Simulation summary

According to HSE06, the (Ti(Zr) + N(O)) complex in baddeleyite (zirconium(IV) oxide) (charge 0, spin 1/2, on the O site with 3 Zr at a mean 2.09 Å, about C1 symmetry, nucleus: Ti with 6 O at 1.86 to 2.35 Å and 1 N at 1.96 Å, part of the defect, 1.96 Å from the atom with the most spin) (remark: transition-metal guests' couplings missed their lab check; this charge is never the stable one; much of the isotropic part may be the PAW potential's error; the orbital term is left out, and may be large) has a principal value of A(⁴⁷Ti) with the smallest magnitude of 3.47 MHz, a ⁴⁷Ti hyperfine matrix eigenvalue with the second-largest absolute value of 4.32 MHz, a largest-magnitude principal value of the ⁴⁷Ti hyperfine tensor of 4.95 MHz and a core correction A1c to the isotropic ⁴⁷Ti HFCC of -2.11 MHz. According to HSE06, the (Ti(Si) + B(Si)) complex in beta-trisilicon tetranitride (charge 0, spin 1/2, about Cs symmetry, nucleus: Ti with 4 N at 1.86 to 1.96 Å, part of the defect, 1.96 Å from the atom with the most spin) (remark: transition-metal guests' couplings missed their lab check) has a principal value of A(⁴⁷Ti) with the smallest magnitude of 3.83 MHz, a ⁴⁷Ti hyperfine matrix eigenvalue with the second-largest absolute value of 6.99 MHz, a largest-magnitude principal value of the ⁴⁷Ti hyperfine tensor of 7.44 MHz and a core correction A1c to the isotropic ⁴⁷Ti HFCC of -1.04 MHz. At the HSE06 level, the (Ti(Hf) + La(Hf)) complex in ordered Hf0.5Zr0.5O2 (#7) (polar orthorhombic phase, Hf and Zr in alternate (001) planes, charge 0, spin 1/2, about C1 symmetry, nucleus: Ti with 7 O at 1.86 to 2.40 Å, part of the defect, 2.16 Å from the atom with the most spin) (remark: transition-metal guests' couplings missed their lab check; a lower, rearranged state exists; much of the isotropic part may be the PAW potential's error; the orbital term is left out, and may be large) shows a principal value of A(⁴⁷Ti) with the smallest magnitude of 2.96 MHz, a ⁴⁷Ti hyperfine matrix eigenvalue with the second-largest absolute value of 3.38 MHz, a largest-magnitude principal value of the ⁴⁷Ti hyperfine tensor of 3.90 MHz and a core correction A1c to the isotropic ⁴⁷Ti HFCC of -1.95 MHz. At the HSE06 level, the Ni(Ti) defect in anatase titanium(IV) oxide (#141) (charge -2, spin 1, about D2d symmetry, nucleus: Ti with 6 O at 1.83 to 2.00 Å, 3.74 Å from the atom with the most spin, mean of 4 alike) (remark: hardly checked against measurements for such a metal) shows a principal value of A(⁴⁷Ti) with the smallest magnitude of 0.05 MHz, a ⁴⁷Ti hyperfine matrix eigenvalue with the second-largest absolute value of -0.28 MHz, a largest-magnitude principal value of the ⁴⁷Ti hyperfine tensor of -0.66 MHz and a core correction A1c to the isotropic ⁴⁷Ti HFCC of 0.43 MHz.